## BaRhPt2Ga4 [R-3m], (10-10) surface, 4.9 Å film
HISS results
density of states within about 0.2 eV of the Fermi level: 0.347 states/eV per atom

## Mg2HgO3 [C2/m]
MACE-MPA-0+D3(BJ) (machine-learned potential) results
bulk modulus: 130 GPa

## tetragonal Zr2Zn3 [P4/mbm], neutral vacancy on the Zn sublattice (4-fold site), 30-atom cell, Zr-rich
r²SCAN+SOC results
remark: doubtful: it includes the strain energy of another functional's geometry
defect formation energy: 1.89 eV

## trigonal LaYGa2Al2 [P-3m1]
LDA results
density of states within about 0.2 eV of the Fermi level: 0.535 states/eV per atom

## cubic TiMoMn4 [F-43m], Fe substituting for Mn, 1 in 16
optB86b-vdW results
density of states within about 0.4 eV of the Fermi level: 1.462 states/eV per atom

## monoclinic Hf3GeO8 [P2/m], Y substituting for Hf (site 1 of 2), 1 in 6
PBEsol+SOC results
net spin moment of the cell: 0.970 μB
largest spin moment on one atom: 0.552 μB
largest orbital moment on one atom, in size: 0.006 μB

## cubic Ca6TiO8 [Fm-3m], neutral interstitial O, 30-atom cell
M06-SX results
computed widest gap near the Fermi level: 5.416 eV
computed gap between filled and empty levels: 5.416 eV

## tetragonal FeNi6Ge [P4/mmm], Co substituting for Fe, 1 in 4
PBEsol results
density of states within about 0.4 eV of the Fermi level: 0.901 states/eV per atom
spin polarisation near the Fermi level: -40.53 %
net spin moment of the cell: 20.4 μB
largest spin moment on one atom: 2.906 μB

## Ba2Bi2Se5 [P-3m1], As substituting for Se (next to 3 Bi), 1 in 20
HSE06+D3(BJ) results
substitution energy: 1.78 eV

## rhombohedral ordered Hg0.5Zn0.5Se0.5Te0.5 [R3m], neutral vacancy on the Hg sublattice (next to 3 Se and 1 Te), 32-atom cell, from the pure elements
PBEsol results
defect formation energy: 1.84 eV

## triclinic AuSb2F12 [P-1], neutral Cu interstitial defect, 30-atom cell
r²SCAN+D3(BJ) results
remark: doubtful
density of states within about 0.4 eV of the Fermi level: 0.099 states/eV per atom
spin polarisation near the Fermi level: -80.76 %

## orthorhombic ScFeAl [Amm2]
PBEsol+DMFT results
largest lasting moment of a d shell in the paramagnet: 1.309 μB
largest instantaneous moment of a d shell: 2.160 μB